formula & symmetry & case & theory & remark & result \\
\hline
4H-SiC & P63mc, no. 186 & defect pair of a Ti-for-Si substitution and a C interstitial (Ti_Si–C_i), 4H polytype, charge +2, Cs symmetry, local vibrational mode: the highest of 2, mainly a stretch of C-C & r²SCAN & - & harmonic wavenumber 1704 cm-1; harmonic wavenumber (¹³C in place of ¹²C at the defect's C) 1673 cm-1; harmonic wavenumber (¹³C in place of ¹²C at a C 1.27 Å from the defect's C) 1669 cm-1 \\
the gas-phase reaction TaF4(NEt2) → TaF3(NEt2) + F & - & - & r2SCAN-D4//PBE0-D3(BJ) & - & bond dissociation enthalpy at 298 K 589.1 kJ/mol \\
In-Ga-Zn oxide (amorphous, 1:1:2 metal atomic ratio) & - & O atom (bonded to 1 In, 1 Ga and 2 Zn; 2.67 Å from the defect) at interstitial H (charge -1; as H on metal; nearest metals Zn at 1.7 Å, In at 1.9 Å, Zn at 3.2 Å, Ga at 3.3 Å and Ga at 3.3 Å) & r²SCAN & not checked against measurements; a learned potential made the glass; usually not the lowest form at this charge; without the cell's charged background, about 0.2 eV higher per unit of positive charge; with the core hole its sign may differ & initial-state O 1s binding-energy shift (relative to its element's mean in the defect-free film) 0.03 eV; initial-state O 1s binding-energy shift (relative to the same atom without the defect) -0.27 eV \\
short-circuited MoN/wz-Ga0.67Sc0.33N/MoN heterostructure (Mo-terminated electrodes, all layers (0001)-oriented) & - & 8 cation planes thick, ordered alloy with zigzag chains of the rarer cation, NiAs-type MoN strained to fit the film, single domain & r2SCAN+rVV10 & not checked against measurements & mean out-of-plane polar cation-anion offset in the bulk 0.58 Å \\